Simulation summary

r2SCAN gives I substituting for Se in Ca4SeTe3 in Cmmm (1 in 4) a lattice constant a of 8.899 Å, a lattice constant b of 12.59 Å, a lattice constant c of 4.454 Å, a mean distance from the doped site to its 6 nearest neighbours of 3.299 Å and a change in volume per atom of 1.060 %.
PBEsol predicts that CsRbBa₂AsSb in P4mm, #99 has a theoretical band gap of 0.73 eV.
r2SCAN predicts that HfZr₂PtAuNiAl₃ in Imm2, #44 has a density of states within about 0.4 eV of the Fermi level of 0.500 states/eV per atom and an energy of mixing from HfZr2Pt2NiAl3 and HfZr2Au2NiAl3 in the Amm2 structure of 4.116 meV/atom.
SevenNet-l3i5 (machine-learned potential) gives Si substituting for Bi (Si_Bi) (6-fold site) in β-bismuth niobate (1 of 4 replaced) a substitution energy of -1.03 eV.
HSE06 gives Al substituting for Mo in a sheet of MoTe2 (25% Al) (remark: doubtful: the moment doesn't fit the electron count, so bands are partly filled on this k-mesh) a theoretical gap between filled and empty levels of 0.000 eV, a net spin moment of the cell of 2 μB and a largest spin moment on one atom of 0.475 μB.
HSE06 predicts that a BiInS₃(001) slab in Pnma, #62 (film thickness 6.5 Å) has a mean distance to the nearest neighbour of 2.529 Å, a distance between the film's outermost nuclei of 5.404 Å and a shortest distance between two atoms of 2.506 Å.
r2SCAN+SOC predicts that a neutral Ag vacancy defect (Vac_Ag) (next to 8 Ag and 4 Au) in AuAg₃ in C2/m, #12 (Ag-rich limit, 36-atom supercell) (remark: doubtful: it includes the strain energy of another functional's geometry) has a formation energy of 0.84 eV.
r2SCAN gives a RhSn₂(110) slab in Fm3̄m, #225 (film thickness 11.2 Å) a work function of 4.53 eV.
MS1 gives a Cu₈Sb(110) slab in I4/mmm, #139 (film thickness 11.0 Å) (remark: doubtful: it includes the strain energy of another functional's geometry) a surface energy of 1.70 J/m2.
r2SCAN gives Hf4Si3Ge in Pm-3m a density of states within about 0.4 eV of the Fermi level of 0.238 states/eV per atom and an energy of mixing from HfSi and HfGe in the Fm-3m structure of 1.254 meV/atom.
PET-OMat-S (machine-learned potential) predicts that Cu₄MnSe₄ in I4̄2m, #121 has a bulk modulus of 62 GPa.
PBEsol gives a (110)-oriented film of WIr₃Co₂ (around 8 Å in thickness, indices relative to the ordered structure's axes, outermost Co exchanged for Ru) a net magnetic moment of 0.20 μB/atom.
r2SCAN-L gives a La₂Rh₂Pd(100) slab in P4/mbm, #127 (film thickness 11.0 Å) a density of states within about 0.2 eV of the Fermi level of 0.402 states/eV per atom.
HSE06 gives a neutral As vacancy defect (Vac_As) (site 8 of 8) in In₃Ga₅As₈ in P1, #1 (cell size N_atoms = 32) a theoretical widest gap near the Fermi level of 0.664 eV and a theoretical gap between filled and empty levels of 0.000 eV.
PBEsol gives a neutral Hf-on-Ti antisite in a sheet of Hf2TiSe6 (36-atom cell) an ionization energy of 5.57 eV.
r2SCAN predicts that the (010) surface of Ca2ZrO4 in Pbam (19.6 Å film) has a theoretical smallest direct gap of 3.933 eV.